Calculations on tetragonal Cr1 Ga1 Pt2 (P4/mmm, tetragonal) with PBEsol yield an atomic volume of 14.4 Å³/atom.